Computed values

At the r²SCAN level, P(Bi) in Ba5Sn2Bi in Fmmm (1 in 4) shows a substitution energy E_sub of 0.64 eV.
According to PBEsol, Ru(Ag) in chalcopyrite silver aluminium sulfide in I-42d (1 in 10) has a substitution energy E_sub of 2.63 eV.
At the HSE06+D3(BJ) level, Br(Se) (6-fold site) in Sb2SeTe2 in P-1 (1 in 6) (remark: doubtful: it includes the strain energy of another functional's geometry) shows a substitution energy E_sub of 0.18 eV.
At the PBEsol level, In(Zn) in AgZn2MnS4 in I-42m (1 in 8) shows a substitution energy E_sub of 0.04 eV.
According to TM, N(C) (next to 3 Mo and 1 Ta) in TaMoSiC3 in P3m1 (1 in 12) (remark: doubtful: it includes the strain energy of another functional's geometry) has a substitution energy E_sub of -1.62 eV.
According to HSE06, Ti(Sc) in Sc2Ni3Zn in P63/mmc (1 in 12) (remark: doubtful: it includes the strain energy of another functional's geometry) has a substitution energy E_sub of 0.79 eV.
According to PET-OMat-S+D3(BJ) (machine-learned potential), Se(Te) in Rb2ZnTe2 in Ibam (1 in 12) has a substitution energy E_sub of -0.40 eV.
At the r²SCAN level, Bi(Te) in Zn4S3Te in Amm2 (1 in 4) shows a substitution energy E_sub of 2.25 eV.
According to PBEsol, F substituting for O (next to 1 Fe) in K2NaFeO3 in Cmme (1 in 12) has a substitution energy E_sub of -1.04 eV.
According to GAM, Cl(P) in V3P in Pm-3n (1 in 8) (remark: doubtful: it includes the strain energy of another functional's geometry) has a substitution energy E_sub of 5.14 eV.
At the PET-OMat-S (machine-learned potential) level, Pb(Sb) (7-fold site) in Ba5Sb4 in P21/c (1 in 16) shows a substitution energy E_sub of 1.74 eV.
At the SOGGA11 level, P(O) (site 1 of 3) in Sr2SnO4 (strontium orthostannate) in P42/ncm (1 in 16) (remark: doubtful) shows a substitution energy E_sub of 5.49 eV.
According to r²SCAN+rVV10, Sn(Sb) (site 2 of 4) in In3Al2PSb4 in R3m (1 in 16) has a substitution energy E_sub of 0.82 eV.
According to r²SCAN+rVV10, In(Au) in MgYAu2 in Fm-3m (1 in 16) has a substitution energy E_sub of 0.68 eV.
According to HSE06+D3(BJ), As(Se) (next to 1 Mo and 2 Nb) in NbMo3S6Se2 in Pm (1 in 4) has a substitution energy E_sub of 1.74 eV.
According to SevenNet-l3i5 (machine-learned potential), Cu substituting for Ag in NbAgIn2 in P4/mmm (1 in 8) has a substitution energy E_sub of 0.14 eV.